First-principles data

Task: estimate the B3LYP-D4/C-PCM result for the second intermediate in the aqueous cleavage of the B-O bond of B(OH)2-OSi(OH)3 (a cluster model of borosilicate glass) by acid hydrolysis with H3O⁺ (3 further explicit waters, etchant at 1 mol/L, associative path; at this point: adduct).
Answer: B–O(leaving group) distance 1.550 Å

Q: What does B3LYP-D4/C-PCM give for the third transition state in the aqueous cleavage of the B-O bond of B(OH)2-OSi(OH)3 (a cluster model of borosilicate glass) by water (helped by H3PO4) (3 further explicit waters, etchant at 1 mol/L, associative path; at this point: B-O breaks)?
A: The B–O(leaving group) distance is 1.824 Å and the imaginary frequency magnitude is 139 cm-1.